Computed values

r2SCAN meta-GGA predicts that an O atom (bonded to 1 In, 1 Ga and 2 Zn; 2.90 Å from the defect) at an O vacancy holding one H (charge +1; as H on metal; the missing O was bonded to 3 Ga; nearest metals Ga at 1.6 Å, Ga at 2.1 Å, Ga at 2.7 Å, Ga at 2.8 Å and In at 3.3 Å) in amorphous InGaZnO4 cooled from the melt at 3 K/ps (remark: not checked against measurements; a learned potential made the glass; includes a lasting rearrangement of the glass; without the cell's charged background, about 0.2 eV higher per unit of positive charge; with the core hole its sign may differ) has an initial-state O 1s core-level shift (CLS) from the mean O binding energy in the defect-free film of -0.03 eV and a defect-induced initial-state shift in the O 1s binding energy of the same atom of -0.19 eV.
r2SCAN meta-GGA predicts that an O atom (neighbours Ga at 1.95 Å (which has 5 O), Zn at 1.96 Å (4 O), Zn at 2.00 Å (4 O), In at 2.20 Å (5 O)) in a-InGaZnO (In:Ga:Zn = 1:3:2) (melt-quench model no. 3, without defects) (remark: not checked against measurements; a learned potential made the glass) has an initial-state O 1s core-level shift (CLS) from the mean O binding energy in the defect-free film of 0.08 eV.
r2SCAN meta-GGA predicts that an O atom (bonded to 3 In and 1 Zn; 3.48 Å from the defect) at interstitial H (charge -1; as a hydroxyl; nearest metals Ga at 2.3 Å, In at 2.7 Å, In at 2.7 Å, Zn at 3.1 Å and In at 3.2 Å) in a-InGaZnO (In:Ga:Zn = 3:1:2) (remark: not checked against measurements; a learned potential made the glass; metals trap two of the electrons, and in HSE06 such forms are almost never as stable as charge +1; includes a lasting rearrangement of the glass; without the cell's charged background, about 0.2 eV higher per unit of positive charge; with the core hole its sign may differ) has an initial-state O 1s core-level shift (CLS) from the mean O binding energy in the defect-free film of 0.06 eV and a defect-induced initial-state shift in the O 1s binding energy of the same atom of 0.29 eV.
r2SCAN meta-GGA gives an O atom (bonded to 3 Ga; 2.64 Å from the defect) at interstitial H (charge -1; as H on metal; nearest metals Ga at 1.5 Å, Ga at 3.0 Å, Ga at 3.1 Å, Ga at 3.1 Å and Ga at 3.2 Å) in a-Ga2O3 (remark: not checked against measurements; a learned potential made the glass; usually not the lowest form at this charge; without the cell's charged background, about 0.2 eV higher per unit of positive charge; with the core hole its sign may differ) an initial-state O 1s core-level shift (CLS) from the mean O binding energy in the defect-free film of 0.29 eV and a defect-induced initial-state shift in the O 1s binding energy of the same atom of -0.13 eV.
r2SCAN meta-GGA predicts that an O atom (bonded to 4 In; 3.69 Å from the defect) at an O vacancy (charge +2; the missing O was bonded to 3 In; nearest metals In at 1.7 Å, In at 2.3 Å, In at 2.4 Å, In at 3.1 Å and In at 3.3 Å) in a-InGaZnO (In:Ga:Zn = 10:1:1) (remark: not checked against measurements; a learned potential made the glass; includes a lasting rearrangement of the glass; without the cell's charged background, about 0.2 eV higher per unit of positive charge; with the core hole its sign may differ) has an initial-state O 1s core-level shift (CLS) from the mean O binding energy in the defect-free film of 0.37 eV and a defect-induced initial-state shift in the O 1s binding energy of the same atom of -0.05 eV.
r2SCAN meta-GGA predicts that an O atom (bonded to 4 In; 2.96 Å from the defect) at an O vacancy holding one H (charge -1; as H on metal; the missing O was bonded to 3 In and 1 Ga; nearest metals Ga at 1.7 Å, In at 2.4 Å, In at 2.6 Å, In at 2.9 Å and In at 3.4 Å) in amorphous In-Ga-Zn oxide (In:Ga:Zn = 3:1:1) (remark: not checked against measurements; a learned potential made the glass; it may ionize in a larger cell; metals trap two of the electrons, and in HSE06 such forms are almost never as stable as charge +1; includes a lasting rearrangement of the glass; without the cell's charged background, about 0.2 eV higher per unit of positive charge; with the core hole its sign may differ) has an initial-state O 1s core-level shift (CLS) from the mean O binding energy in the defect-free film of 0.06 eV and a defect-induced initial-state shift in the O 1s binding energy of the same atom of 0.09 eV.
r2SCAN meta-GGA predicts that an O atom (bonded to 2 Ga and 2 Zn; 3.73 Å from the defect) at interstitial H (charge -1; as a hydroxyl; nearest metals Zn at 2.5 Å, Zn at 2.6 Å, Ga at 2.9 Å, In at 3.4 Å and Ga at 3.5 Å) in amorphous In-Ga-Zn oxide (In:Ga:Zn = 1:1:2) (remark: not checked against measurements; a learned potential made the glass; metals trap two of the electrons, and in HSE06 such forms are almost never as stable as charge +1; without the cell's charged background, about 0.2 eV higher per unit of positive charge; with the core hole its sign may differ) has an initial-state O 1s core-level shift (CLS) from the mean O binding energy in the defect-free film of 1.40 eV and a defect-induced initial-state shift in the O 1s binding energy of the same atom of 0.04 eV.